Relaxed structures from a DFT study of the Pd adatom on Si-terminated MnP-type PdSi(001)

They can include metastable forms and reference structures, such as a clean host or a free molecule. Learned potentials proposed many of the starting structures, and made any amorphous part.

A slab (Pd49Si56), relaxed in r2SCAN with the first 48 atoms held:
105
Lattice="6.9001 -11.1664 0 6.9001 11.1664 0 0 0 24" pbc="T T F"
Si 4.313 -6.566 6.5
Si 7.763 -6.566 6.5
Si 0.863 -0.982 6.5
Si 4.313 -0.982 6.5
Si 7.763 -0.982 6.5
Si 11.213 -0.982 6.5
Si 4.313 4.601 6.5
Si 7.763 4.601 6.5
Pd 6.038 -8.358 7.228
Pd 2.587 -2.775 7.228
Pd 6.038 -2.775 7.228
Pd 9.488 -2.775 7.228
Pd 2.587 2.808 7.228
Pd 6.038 2.808 7.228
Pd 9.488 2.808 7.228
Pd 6.038 8.391 7.228
Pd 6.038 -5.567 7.951
Pd 9.488 -5.567 7.951
Pd 2.587 0.017 7.951
Pd 6.038 0.016 7.951
Pd 9.488 0.017 7.951
Pd 12.938 0.017 7.951
Pd 6.038 5.6 7.951
Pd 9.488 5.6 7.951
Si 7.763 -9.357 8.679
Si 4.313 -3.774 8.679
Si 7.763 -3.774 8.679
Si 11.213 -3.774 8.679
Si 4.313 1.809 8.679
Si 7.763 1.809 8.679
Si 11.213 1.809 8.679
Si 7.763 7.393 8.679
Si 6.038 -7.393 9.565
Si 2.587 -1.809 9.565
Si 6.038 -1.809 9.565
Si 9.488 -1.809 9.565
Si 2.587 3.774 9.565
Si 6.038 3.774 9.565
Si 9.488 3.774 9.565
Si 6.038 9.357 9.565
Pd 4.313 -5.6 10.294
Pd 7.763 -5.6 10.294
Pd 0.863 -0.016 10.294
Pd 4.313 -0.016 10.294
Pd 7.763 -0.017 10.294
Pd 11.213 -0.017 10.294
Pd 4.313 5.567 10.294
Pd 7.763 5.567 10.294
Pd 7.78 -8.389 10.944
Pd 7.74 8.352 10.941
Pd 11.211 -2.856 11.012
Pd 4.307 -2.825 10.989
Pd 7.797 -2.804 11.006
Pd 7.78 2.742 10.977
Pd 4.287 2.772 11.011
Pd 11.201 2.801 10.986
Si 12.947 0.975 11.702
Si 6.023 -4.644 11.804
Si 9.487 -4.617 11.826
Si 2.585 0.938 11.807
Si 6.024 0.935 11.783
Si 9.489 0.947 11.812
Si 9.505 6.53 11.783
Si 6.05 6.597 11.781
Si 11.192 -1.006 12.555
Si 7.784 4.546 12.557
Si 7.792 -6.553 12.659
Si 4.281 -1.076 12.686
Si 0.824 -0.95 12.699
Si 7.807 -0.958 12.704
Si 4.292 4.556 12.653
Si 4.239 -6.585 12.758
Pd 6.115 -8.314 13.162
Pd 2.451 -2.726 13.214
Pd 6.094 -2.74 13.26
Pd 6.097 2.743 13.298
Pd 6.181 8.475 13.343
Pd 9.504 -2.717 13.388
Pd 2.461 2.744 13.352
Pd 9.437 2.781 13.351
Pd 6.131 5.491 13.959
Pd 12.741 0.134 14.061
Pd 9.247 5.586 14.116
Pd 6.025 -5.598 14.19
Pd 9.52 -5.604 14.161
Pd 2.632 -0.027 14.173
Pd 5.968 0.01 14.153
Pd 9.676 0.086 14.273
Si 7.664 -9.495 14.847
Si 4.31 1.709 14.769
Si 11.268 2.007 14.769
Si 7.769 -3.941 14.858
Si 7.737 1.627 14.907
Si 11.427 -1.781 14.979
Si 7.784 7.361 14.982
Si 4.874 -3.672 15.302
Si 4.316 4.025 15.253
Si 7.771 4.004 15.404
Si 6.125 -7.749 15.592
Si 2.782 -2.433 15.571
Si 6.468 -1.92 15.651
Si 10.126 -3.838 15.834
Si 8.877 -1.825 15.819
Pd 5.62 7.455 15.962
Si 5.979 5.154 16.565

A slab (Pd49Si56), relaxed in r2SCAN with the first 48 atoms held:
105
Lattice="6.9001 -11.1664 0 6.9001 11.1664 0 0 0 24" pbc="T T F"
Si 4.313 -6.566 6.5
Si 7.763 -6.566 6.5
Si 0.863 -0.982 6.5
Si 4.313 -0.982 6.5
Si 7.763 -0.982 6.5
Si 11.213 -0.982 6.5
Si 4.313 4.601 6.5
Si 7.763 4.601 6.5
Pd 6.038 -8.358 7.228
Pd 2.587 -2.775 7.228
Pd 6.038 -2.775 7.228
Pd 9.488 -2.775 7.228
Pd 2.587 2.808 7.228
Pd 6.038 2.808 7.228
Pd 9.488 2.808 7.228
Pd 6.038 8.391 7.228
Pd 6.038 -5.567 7.951
Pd 9.488 -5.567 7.951
Pd 2.587 0.017 7.951
Pd 6.038 0.016 7.951
Pd 9.488 0.017 7.951
Pd 12.938 0.017 7.951
Pd 6.038 5.6 7.951
Pd 9.488 5.6 7.951
Si 7.763 -9.357 8.679
Si 4.313 -3.774 8.679
Si 7.763 -3.774 8.679
Si 11.213 -3.774 8.679
Si 4.313 1.809 8.679
Si 7.763 1.809 8.679
Si 11.213 1.809 8.679
Si 7.763 7.393 8.679
Si 6.038 -7.393 9.565
Si 2.587 -1.809 9.565
Si 6.038 -1.809 9.565
Si 9.488 -1.809 9.565
Si 2.587 3.774 9.565
Si 6.038 3.774 9.565
Si 9.488 3.774 9.565
Si 6.038 9.357 9.565
Pd 4.313 -5.6 10.294
Pd 7.763 -5.6 10.294
Pd 0.863 -0.016 10.294
Pd 4.313 -0.016 10.294
Pd 7.763 -0.017 10.294
Pd 11.213 -0.017 10.294
Pd 4.313 5.567 10.294
Pd 7.763 5.567 10.294
Pd 4.325 -2.802 10.942
Pd 7.772 2.75 10.915
Pd 7.745 -8.39 10.978
Pd 7.725 -2.82 11.02
Pd 11.211 -2.794 11.042
Pd 4.316 2.782 10.952
Pd 11.241 2.767 10.955
Pd 7.743 8.353 10.977
Si 9.515 -4.577 11.749
Si 2.6 0.967 11.747
Si 6.04 0.968 11.721
Si 6.013 -4.585 11.801
Si 9.492 0.884 11.771
Si 12.897 0.933 11.819
Si 6.034 6.534 11.826
Si 9.501 6.51 11.765
Si 7.84 4.513 12.609
Si 4.328 -6.594 12.66
Si 7.715 -6.583 12.653
Si 0.855 -0.997 12.656
Si 4.361 -0.915 12.689
Si 4.409 4.577 12.665
Si 7.691 -1.147 12.763
Si 11.18 -1.009 12.818
Pd 2.629 -2.722 13.158
Pd 2.609 2.826 13.232
Pd 9.501 2.8 13.164
Pd 6.092 2.861 13.175
Pd 6 -8.318 13.279
Pd 6.079 8.404 13.342
Pd 5.753 -2.783 13.415
Pd 9.487 -2.802 13.37
Pd 9.562 -5.631 13.922
Pd 6.138 0.154 13.992
Pd 6.002 -5.508 14.133
Pd 9.26 0.048 14.133
Pd 2.614 0.052 14.123
Pd 13.019 0.031 14.215
Pd 6.222 5.443 14.188
Pd 9.536 5.437 14.175
Si 7.773 -9.408 14.721
Si 7.892 7.199 14.719
Si 7.854 1.904 14.909
Si 3.993 -3.794 14.956
Si 7.411 -3.462 15.02
Si 3.907 1.909 15.236
Si 11.971 1.938 15.505
Si 9.86 3.206 15.49
Si 2.381 -1.991 15.565
Si 5.934 3.224 15.557
Si 5.393 7.268 15.565
Si 6.59 -7.417 15.694
Si 9.908 -3.862 15.696
Si 8.86 -1.748 15.709
Si 2.24 3.54 15.692
Si 6.76 9.179 15.735
Pd 8.059 -5.538 16.113

A slab (Pd49Si56), relaxed in r2SCAN with the first 48 atoms held:
105
Lattice="6.9001 -11.1664 0 6.9001 11.1664 0 0 0 24" pbc="T T F"
Si 4.313 -6.566 6.5
Si 7.763 -6.566 6.5
Si 0.863 -0.982 6.5
Si 4.313 -0.982 6.5
Si 7.763 -0.982 6.5
Si 11.213 -0.982 6.5
Si 4.313 4.601 6.5
Si 7.763 4.601 6.5
Pd 6.038 -8.358 7.228
Pd 2.587 -2.775 7.228
Pd 6.038 -2.775 7.228
Pd 9.488 -2.775 7.228
Pd 2.587 2.808 7.228
Pd 6.038 2.808 7.228
Pd 9.488 2.808 7.228
Pd 6.038 8.391 7.228
Pd 6.038 -5.567 7.951
Pd 9.488 -5.567 7.951
Pd 2.587 0.017 7.951
Pd 6.038 0.016 7.951
Pd 9.488 0.017 7.951
Pd 12.938 0.017 7.951
Pd 6.038 5.6 7.951
Pd 9.488 5.6 7.951
Si 7.763 -9.357 8.679
Si 4.313 -3.774 8.679
Si 7.763 -3.774 8.679
Si 11.213 -3.774 8.679
Si 4.313 1.809 8.679
Si 7.763 1.809 8.679
Si 11.213 1.809 8.679
Si 7.763 7.393 8.679
Si 6.038 -7.393 9.565
Si 2.587 -1.809 9.565
Si 6.038 -1.809 9.565
Si 9.488 -1.809 9.565
Si 2.587 3.774 9.565
Si 6.038 3.774 9.565
Si 9.488 3.774 9.565
Si 6.038 9.357 9.565
Pd 4.313 -5.6 10.294
Pd 7.763 -5.6 10.294
Pd 0.863 -0.016 10.294
Pd 4.313 -0.016 10.294
Pd 7.763 -0.017 10.294
Pd 11.213 -0.017 10.294
Pd 4.313 5.567 10.294
Pd 7.763 5.567 10.294
Pd 4.354 -2.804 10.929
Pd 7.754 2.781 10.895
Pd 7.777 -8.381 10.976
Pd 7.743 -2.81 11.018
Pd 11.186 -2.799 10.98
Pd 11.212 2.747 10.964
Pd 4.309 2.766 10.97
Pd 7.772 8.345 10.985
Si 6.044 0.992 11.74
Si 12.94 0.952 11.747
Si 6.026 -4.623 11.801
Si 9.483 -4.616 11.783
Si 2.6 0.926 11.803
Si 9.456 0.925 11.759
Si 9.5 6.515 11.789
Si 6.045 6.554 11.803
Si 4.279 -6.704 12.635
Si 7.78 -6.548 12.714
Si 0.905 -1.073 12.686
Si 4.384 -0.966 12.693
Si 11.145 -0.948 12.687
Si 4.39 4.529 12.653
Si 7.784 4.654 12.689
Si 7.68 -1.091 12.76
Pd 2.746 -2.744 13.189
Pd 9.346 2.83 13.156
Pd 6.164 2.914 13.178
Pd 5.992 8.475 13.247
Pd 6.085 -8.374 13.27
Pd 5.898 -2.794 13.335
Pd 9.506 -2.754 13.312
Pd 2.591 2.821 13.272
Pd 5.896 -5.667 14.047
Pd 6.108 0.18 14.012
Pd 9.665 -5.589 14.078
Pd 9.323 0.04 14.107
Pd 12.944 0.058 14.117
Pd 9.66 5.473 14.142
Pd 2.591 -0.101 14.204
Pd 6.02 5.568 14.198
Si 7.829 -9.54 14.719
Si 11.278 -3.841 14.78
Si 4.164 -3.865 15.031
Si 7.832 1.813 15.005
Si 3.798 1.779 15.328
Si 11.773 1.883 15.332
Si 7.096 7.512 15.393
Si 6.463 -3.702 15.522
Si 2.295 -2.359 15.503
Si 5.846 3.064 15.532
Si 9.757 3.22 15.48
Si 12.476 -1.836 15.642
Si 6.517 -7.687 15.725
Si 8.86 -3.682 15.657
Si 10.054 -1.714 15.682
Si 2.206 3.489 15.719
Pd 7.77 -5.745 16.118

A slab (Pd49Si56), relaxed in r2SCAN with the first 48 atoms held:
105
Lattice="6.9001 -11.1664 0 6.9001 11.1664 0 0 0 24" pbc="T T F"
Si 4.313 -6.566 6.5
Si 7.763 -6.566 6.5
Si 0.863 -0.982 6.5
Si 4.313 -0.982 6.5
Si 7.763 -0.982 6.5
Si 11.213 -0.982 6.5
Si 4.313 4.601 6.5
Si 7.763 4.601 6.5
Pd 6.038 -8.358 7.228
Pd 2.587 -2.775 7.228
Pd 6.038 -2.775 7.228
Pd 9.488 -2.775 7.228
Pd 2.587 2.808 7.228
Pd 6.038 2.808 7.228
Pd 9.488 2.808 7.228
Pd 6.038 8.391 7.228
Pd 6.038 -5.567 7.951
Pd 9.488 -5.567 7.951
Pd 2.587 0.017 7.951
Pd 6.038 0.016 7.951
Pd 9.488 0.017 7.951
Pd 12.938 0.017 7.951
Pd 6.038 5.6 7.951
Pd 9.488 5.6 7.951
Si 7.763 -9.357 8.679
Si 4.313 -3.774 8.679
Si 7.763 -3.774 8.679
Si 11.213 -3.774 8.679
Si 4.313 1.809 8.679
Si 7.763 1.809 8.679
Si 11.213 1.809 8.679
Si 7.763 7.393 8.679
Si 6.038 -7.393 9.565
Si 2.587 -1.809 9.565
Si 6.038 -1.809 9.565
Si 9.488 -1.809 9.565
Si 2.587 3.774 9.565
Si 6.038 3.774 9.565
Si 9.488 3.774 9.565
Si 6.038 9.357 9.565
Pd 4.313 -5.6 10.294
Pd 7.763 -5.6 10.294
Pd 0.863 -0.016 10.294
Pd 4.313 -0.016 10.294
Pd 7.763 -0.017 10.294
Pd 11.213 -0.017 10.294
Pd 4.313 5.567 10.294
Pd 7.763 5.567 10.294
Pd 7.752 8.353 10.916
Pd 7.756 -8.389 10.981
Pd 4.334 -2.826 10.972
Pd 7.781 -2.813 10.972
Pd 11.179 -2.843 10.991
Pd 4.34 2.775 10.997
Pd 7.776 2.778 11.017
Pd 11.184 2.773 10.987
Si 6.043 6.55 11.746
Si 9.457 6.522 11.735
Si 6.052 -4.61 11.768
Si 9.494 -4.65 11.803
Si 2.599 0.957 11.765
Si 6.044 0.984 11.779
Si 9.484 1.002 11.764
Si 12.929 0.951 11.771
Si 4.199 -6.584 12.638
Si 11.267 -1.105 12.623
Si 0.89 -0.939 12.646
Si 7.751 -6.56 12.72
Si 4.308 -1.157 12.693
Si 7.766 -0.95 12.721
Si 4.474 4.492 12.734
Si 7.72 4.568 12.758
Pd 2.459 -2.745 13.157
Pd 6.147 8.475 13.188
Pd 6.009 -8.368 13.26
Pd 2.535 2.817 13.259
Pd 6.202 -2.819 13.353
Pd 9.332 -2.789 13.356
Pd 6.123 2.767 13.394
Pd 9.501 2.869 13.377
Pd 9.711 0.04 13.993
Pd 6.037 5.778 14.038
Pd 5.771 -5.482 14.113
Pd 5.888 -0.018 14.056
Pd 9.79 -5.539 14.194
Pd 12.913 -0.055 14.161
Pd 2.723 0.034 14.178
Pd 9.423 5.713 14.159
Si 4.293 -3.616 14.693
Si 7.758 -9.521 14.765
Si 7.73 -4.267 14.839
Si 4.303 1.827 14.898
Si 10.99 -3.556 15.034
Si 11.363 1.629 15.014
Si 7.865 7.513 15.061
Pd 7.691 -7.147 15.267
Si 7.803 -0.432 15.494
Si 2.76 -2.064 15.56
Si 5.989 8.916 15.575
Si 5.37 -7.472 15.702
Si 6.537 1.755 15.731
Si 8.932 1.763 15.661
Si 3.086 3.715 15.68
Si 9.917 3.925 15.71
Si 8.887 -2.565 15.911

A slab (Pd49Si56), relaxed in r2SCAN with the first 48 atoms held:
105
Lattice="6.9001 -11.1664 0 6.9001 11.1664 0 0 0 24" pbc="T T F"
Si 4.313 -6.566 6.5
Si 7.763 -6.566 6.5
Si 0.863 -0.982 6.5
Si 4.313 -0.982 6.5
Si 7.763 -0.982 6.5
Si 11.213 -0.982 6.5
Si 4.313 4.601 6.5
Si 7.763 4.601 6.5
Pd 6.038 -8.358 7.228
Pd 2.587 -2.775 7.228
Pd 6.038 -2.775 7.228
Pd 9.488 -2.775 7.228
Pd 2.587 2.808 7.228
Pd 6.038 2.808 7.228
Pd 9.488 2.808 7.228
Pd 6.038 8.391 7.228
Pd 6.038 -5.567 7.951
Pd 9.488 -5.567 7.951
Pd 2.587 0.017 7.951
Pd 6.038 0.016 7.951
Pd 9.488 0.017 7.951
Pd 12.938 0.017 7.951
Pd 6.038 5.6 7.951
Pd 9.488 5.6 7.951
Si 7.763 -9.357 8.679
Si 4.313 -3.774 8.679
Si 7.763 -3.774 8.679
Si 11.213 -3.774 8.679
Si 4.313 1.809 8.679
Si 7.763 1.809 8.679
Si 11.213 1.809 8.679
Si 7.763 7.393 8.679
Si 6.038 -7.393 9.565
Si 2.587 -1.809 9.565
Si 6.038 -1.809 9.565
Si 9.488 -1.809 9.565
Si 2.587 3.774 9.565
Si 6.038 3.774 9.565
Si 9.488 3.774 9.565
Si 6.038 9.357 9.565
Pd 4.313 -5.6 10.294
Pd 7.763 -5.6 10.294
Pd 0.863 -0.016 10.294
Pd 4.313 -0.016 10.294
Pd 7.763 -0.017 10.294
Pd 11.213 -0.017 10.294
Pd 4.313 5.567 10.294
Pd 7.763 5.567 10.294
Pd 7.767 -2.809 10.901
Pd 11.232 2.786 10.918
Pd 7.757 -8.398 11.011
Pd 4.32 -2.818 10.968
Pd 11.209 -2.83 10.967
Pd 4.293 2.783 10.98
Pd 7.773 2.763 10.98
Pd 7.753 8.371 10.995
Si 6.047 -4.595 11.742
Si 9.465 -4.678 11.78
Si 2.589 0.95 11.782
Si 9.497 0.944 11.775
Si 6.047 0.961 11.791
Si 12.921 0.966 11.781
Si 6.031 6.548 11.766
Si 9.496 6.52 11.798
Si 11.165 -1.067 12.634
Si 4.366 -6.518 12.705
Si 0.864 -0.974 12.734
Si 4.41 -1.047 12.654
Si 7.799 -0.953 12.665
Si 7.817 4.504 12.676
Si 4.275 4.622 12.694
Si 7.703 -6.713 12.758
Pd 9.38 -2.756 13.166
Pd 2.614 -2.743 13.246
Pd 6.173 -2.679 13.182
Pd 9.643 2.84 13.2
Pd 5.87 -8.354 13.281
Pd 2.638 2.792 13.324
Pd 6.008 2.857 13.255
Pd 5.988 8.396 13.307
Pd 6.163 -5.425 14.001
Pd 9.316 -5.595 14.112
Pd 9.614 -0.075 14.15
Pd 2.738 -0.018 14.135
Pd 12.826 -0.035 14.095
Pd 6.144 5.602 14.068
Pd 6.073 -0.006 14.175
Pd 9.469 5.493 14.209
Si 7.808 7.284 14.657
Si 4.395 1.685 14.792
Si 7.886 -3.766 15.008
Si 11.075 1.699 15.041
Si 7.251 1.887 15.326
Si 6.455 -9.168 15.437
Si 3.71 -3.761 15.355
Si 5.837 -2.58 15.523
Si 9.789 -2.251 15.47
Si 9.275 3.262 15.537
Si 2.145 -1.971 15.644
Si 1.866 1.692 15.639
Si 4.967 7.701 15.602
Si 6.626 9.351 15.635
Si 5.634 3.593 15.684
Si 3.035 3.681 15.702
Pd 4.392 5.492 16.226

A slab (Pd49Si56), relaxed in r2SCAN with the first 48 atoms held:
105
Lattice="6.9001 -11.1664 0 6.9001 11.1664 0 0 0 24" pbc="T T F"
Si 4.313 -6.566 6.5
Si 7.763 -6.566 6.5
Si 0.863 -0.982 6.5
Si 4.313 -0.982 6.5
Si 7.763 -0.982 6.5
Si 11.213 -0.982 6.5
Si 4.313 4.601 6.5
Si 7.763 4.601 6.5
Pd 6.038 -8.358 7.228
Pd 2.587 -2.775 7.228
Pd 6.038 -2.775 7.228
Pd 9.488 -2.775 7.228
Pd 2.587 2.808 7.228
Pd 6.038 2.808 7.228
Pd 9.488 2.808 7.228
Pd 6.038 8.391 7.228
Pd 6.038 -5.567 7.951
Pd 9.488 -5.567 7.951
Pd 2.587 0.017 7.951
Pd 6.038 0.016 7.951
Pd 9.488 0.017 7.951
Pd 12.938 0.017 7.951
Pd 6.038 5.6 7.951
Pd 9.488 5.6 7.951
Si 7.763 -9.357 8.679
Si 4.313 -3.774 8.679
Si 7.763 -3.774 8.679
Si 11.213 -3.774 8.679
Si 4.313 1.809 8.679
Si 7.763 1.809 8.679
Si 11.213 1.809 8.679
Si 7.763 7.393 8.679
Si 6.038 -7.393 9.565
Si 2.587 -1.809 9.565
Si 6.038 -1.809 9.565
Si 9.488 -1.809 9.565
Si 2.587 3.774 9.565
Si 6.038 3.774 9.565
Si 9.488 3.774 9.565
Si 6.038 9.357 9.565
Pd 4.313 -5.6 10.294
Pd 7.763 -5.6 10.294
Pd 0.863 -0.016 10.294
Pd 4.313 -0.016 10.294
Pd 7.763 -0.017 10.294
Pd 11.213 -0.017 10.294
Pd 4.313 5.567 10.294
Pd 7.763 5.567 10.294
Pd 7.766 -2.817 10.896
Pd 4.302 2.782 10.939
Pd 7.776 -8.388 11.049
Pd 4.336 -2.825 10.965
Pd 11.205 -2.817 10.965
Pd 7.772 2.767 11.04
Pd 11.173 2.777 11.048
Pd 7.757 8.348 10.964
Si 2.616 0.945 11.746
Si 6.03 6.549 11.749
Si 9.492 6.548 11.739
Si 6.072 -4.64 11.776
Si 9.475 -4.627 11.759
Si 6.031 0.926 11.813
Si 12.905 0.978 11.771
Si 9.478 0.994 11.86
Si 4.432 -6.499 12.633
Si 0.861 -1.012 12.616
Si 7.794 -0.962 12.642
Si 4.268 4.673 12.645
Si 4.405 -1.079 12.663
Si 11.151 -1.048 12.653
Si 7.774 4.534 12.737
Si 7.848 -6.707 12.793
Pd 2.586 -2.738 13.232
Pd 6.195 -2.733 13.183
Pd 9.37 -2.721 13.172
Pd 5.853 2.86 13.231
Pd 6.029 8.413 13.25
Pd 2.77 2.742 13.318
Pd 5.952 -8.409 13.391
Pd 9.349 2.756 13.575
Pd 6.26 -5.522 14.078
Pd 9.46 -5.489 14.078
Pd 2.647 -0.05 14.059
Pd 12.903 -0.048 14.073
Pd 6.039 5.672 14.134
Pd 9.555 5.731 14.104
Pd 6.086 -0.116 14.219
Pd 9.542 -0.097 14.195
Si 7.797 -9.65 14.705
Si 7.76 7.314 14.695
Si 7.389 1.88 14.943
Si 7.803 -3.804 15.023
Si 4.369 1.443 14.967
Si 11.245 1.528 15.014
Si 10.889 4.062 15.082
Pd 7.983 -7.45 15.432
Si 3.662 -3.562 15.383
Si 4.969 7.541 15.415
Si 5.839 -2.444 15.519
Si 9.751 -2.403 15.501
Si 5.862 3.725 15.579
Si 2.07 -1.85 15.663
Si 6.544 9.289 15.674
Si 3.482 3.422 15.813
Si 5.779 -8.072 16.127

A slab (Pd49Si56), relaxed in r2SCAN with the first 48 atoms held:
105
Lattice="6.9001 -11.1664 0 6.9001 11.1664 0 0 0 24" pbc="T T F"
Si 4.313 -6.566 6.5
Si 7.763 -6.566 6.5
Si 0.863 -0.982 6.5
Si 4.313 -0.982 6.5
Si 7.763 -0.982 6.5
Si 11.213 -0.982 6.5
Si 4.313 4.601 6.5
Si 7.763 4.601 6.5
Pd 6.038 -8.358 7.228
Pd 2.587 -2.775 7.228
Pd 6.038 -2.775 7.228
Pd 9.488 -2.775 7.228
Pd 2.587 2.808 7.228
Pd 6.038 2.808 7.228
Pd 9.488 2.808 7.228
Pd 6.038 8.391 7.228
Pd 6.038 -5.567 7.951
Pd 9.488 -5.567 7.951
Pd 2.587 0.017 7.951
Pd 6.038 0.016 7.951
Pd 9.488 0.017 7.951
Pd 12.938 0.017 7.951
Pd 6.038 5.6 7.951
Pd 9.488 5.6 7.951
Si 7.763 -9.357 8.679
Si 4.313 -3.774 8.679
Si 7.763 -3.774 8.679
Si 11.213 -3.774 8.679
Si 4.313 1.809 8.679
Si 7.763 1.809 8.679
Si 11.213 1.809 8.679
Si 7.763 7.393 8.679
Si 6.038 -7.393 9.565
Si 2.587 -1.809 9.565
Si 6.038 -1.809 9.565
Si 9.488 -1.809 9.565
Si 2.587 3.774 9.565
Si 6.038 3.774 9.565
Si 9.488 3.774 9.565
Si 6.038 9.357 9.565
Pd 4.313 -5.6 10.294
Pd 7.763 -5.6 10.294
Pd 0.863 -0.016 10.294
Pd 4.313 -0.016 10.294
Pd 7.763 -0.017 10.294
Pd 11.213 -0.017 10.294
Pd 4.313 5.567 10.294
Pd 7.763 5.567 10.294
Pd 11.219 -2.806 10.936
Pd 4.286 2.781 10.949
Pd 7.751 -8.386 10.978
Pd 4.331 -2.811 10.991
Pd 7.749 -2.816 10.976
Pd 7.774 2.77 10.953
Pd 11.215 2.781 11.005
Pd 7.784 8.342 10.987
Si 9.487 -4.622 11.729
Si 12.931 0.941 11.739
Si 6.029 0.978 11.723
Si 2.626 0.935 11.788
Si 9.482 0.97 11.819
Si 6.019 6.508 11.771
Si 9.494 6.569 11.758
Si 6.014 -4.726 11.956
Si 4.463 -6.598 12.736
Si 7.602 -6.555 12.697
Si 0.957 -1.057 12.652
Si 7.762 -1.113 12.722
Si 4.39 -0.984 12.718
Si 11.167 -0.949 12.672
Si 7.695 4.532 12.667
Si 4.249 4.594 12.66
Pd 9.626 -2.756 13.208
Pd 2.574 2.849 13.24
Pd 5.989 2.886 13.176
Pd 5.976 8.394 13.211
Pd 6.105 -8.464 13.324
Pd 2.662 -2.729 13.325
Pd 9.453 2.836 13.303
Pd 6.019 -2.826 13.36
Pd 9.387 -5.519 14.047
Pd 12.995 -0.072 14.048
Pd 6.186 0.113 13.968
Pd 9.361 5.613 13.998
Pd 2.649 0.041 14.199
Pd 9.342 -0.023 14.16
Pd 5.903 5.553 14.174
Si 7.818 -9.551 14.729
Si 7.704 7.219 14.694
Si 7.792 -3.639 14.856
Si 7.722 1.839 14.907
Si 5.334 -4.472 14.994
Pd 4.646 -6.833 15.097
Si 11.391 -3.651 15.106
Si 11.852 1.577 15.418
Si 3.761 1.996 15.357
Si 5.834 3.289 15.533
Si 8.988 -7.475 15.585
Si 9.463 -2.121 15.599
Si 6.362 9.105 15.6
Si 3.18 -3.865 15.666
Si 1.921 -1.86 15.668
Pd 7.224 -5.803 15.784
Si 9.782 2.669 15.767
Si 6.579 -8.062 16.151

A slab (Pd49Si56), relaxed in r2SCAN with the first 48 atoms held:
105
Lattice="6.9001 -11.1664 0 6.9001 11.1664 0 0 0 24" pbc="T T F"
Si 4.313 -6.566 6.5
Si 7.763 -6.566 6.5
Si 0.863 -0.982 6.5
Si 4.313 -0.982 6.5
Si 7.763 -0.982 6.5
Si 11.213 -0.982 6.5
Si 4.313 4.601 6.5
Si 7.763 4.601 6.5
Pd 6.038 -8.358 7.228
Pd 2.587 -2.775 7.228
Pd 6.038 -2.775 7.228
Pd 9.488 -2.775 7.228
Pd 2.587 2.808 7.228
Pd 6.038 2.808 7.228
Pd 9.488 2.808 7.228
Pd 6.038 8.391 7.228
Pd 6.038 -5.567 7.951
Pd 9.488 -5.567 7.951
Pd 2.587 0.017 7.951
Pd 6.038 0.016 7.951
Pd 9.488 0.017 7.951
Pd 12.938 0.017 7.951
Pd 6.038 5.6 7.951
Pd 9.488 5.6 7.951
Si 7.763 -9.357 8.679
Si 4.313 -3.774 8.679
Si 7.763 -3.774 8.679
Si 11.213 -3.774 8.679
Si 4.313 1.809 8.679
Si 7.763 1.809 8.679
Si 11.213 1.809 8.679
Si 7.763 7.393 8.679
Si 6.038 -7.393 9.565
Si 2.587 -1.809 9.565
Si 6.038 -1.809 9.565
Si 9.488 -1.809 9.565
Si 2.587 3.774 9.565
Si 6.038 3.774 9.565
Si 9.488 3.774 9.565
Si 6.038 9.357 9.565
Pd 4.313 -5.6 10.294
Pd 7.763 -5.6 10.294
Pd 0.863 -0.016 10.294
Pd 4.313 -0.016 10.294
Pd 7.763 -0.017 10.294
Pd 11.213 -0.017 10.294
Pd 4.313 5.567 10.294
Pd 7.763 5.567 10.294
Pd 4.358 -2.817 10.924
Pd 7.747 2.781 10.915
Pd 7.752 -8.387 10.98
Pd 7.72 -2.816 11.003
Pd 11.195 -2.798 10.978
Pd 4.304 2.765 10.959
Pd 11.244 2.777 11.002
Pd 7.764 8.346 10.986
Si 9.477 -4.608 11.735
Si 6.043 0.992 11.728
Si 9.494 6.526 11.738
Si 2.597 0.901 11.814
Si 9.464 0.951 11.765
Si 12.937 0.954 11.762
Si 6.046 6.544 11.801
Si 6.046 -4.748 12.009
Si 4.359 4.536 12.634
Si 7.683 -6.524 12.691
Si 0.935 -1.094 12.702
Si 7.636 -1.067 12.728
Si 4.369 -0.982 12.662
Si 11.112 -0.955 12.681
Si 7.744 4.619 12.663
Si 4.505 -6.66 12.765
Pd 2.745 -2.782 13.192
Pd 2.566 2.824 13.238
Pd 9.379 2.847 13.171
Pd 6.092 2.905 13.189
Pd 9.473 -2.765 13.267
Pd 5.988 8.453 13.25
Pd 6.179 -8.418 13.365
Pd 5.899 -2.789 13.351
Pd 9.591 -5.602 14.047
Pd 6.035 0.192 14.009
Pd 9.586 5.514 14.009
Pd 9.274 0.024 14.095
Pd 12.924 0.008 14.083
Pd 2.649 -0.15 14.228
Pd 6.005 5.55 14.211
Si 11.223 -3.859 14.73
Si 0.984 1.527 14.728
Si 7.898 1.893 14.952
Si 4.032 -3.897 15.058
Pd 5.105 -6.386 15.154
Si 6.336 -4.233 15.176
Si 4.024 1.787 15.174
Si 11.853 1.834 15.398
Si 7.038 7.497 15.413
Si 8.709 -3.761 15.507
Si 2.235 -2.372 15.517
Si 9.91 3.262 15.496
Si 12.403 -1.865 15.635
Si 9.939 -1.789 15.648
Si 5.976 3.212 15.566
Si 2.345 3.463 15.623
Si 6.742 -8.04 16.143
Pd 7.749 -5.907 16.111
